Simulation summary

- a-SiO₂ with an OH site density of 4.1 sites/nm², reaction O-H* + Ta(NtBu)(NMe2)3 → O-Ta(NtBu)(NMe2)2* + HNMe2 (Ta(NtBu)(NMe2)3 = (tert-butylimido)tris(dimethylamido)tantalum), 1.45 nm² cell, gas at 10 Pa: transition-state theory on ωB97M-V//r2SCAN+rVV10 (remark: r2SCAN+rVV10 missed its lab check on sticking probabilities; a lower path may exist; one patch of a glass that a learned potential made; the saddle may be that of another motion; the slab has a lower form) log10 of the net turnover frequency in s⁻¹ at 150 °C, neglecting competing reactions 4.1, log10 of the net turnover frequency in s⁻¹ at 250 °C, neglecting competing reactions 4.1, log10 of the net turnover frequency in s⁻¹ at 350 °C, neglecting competing reactions 4.0, log10 of the net turnover frequency in s⁻¹ at 450 °C, neglecting competing reactions 3.5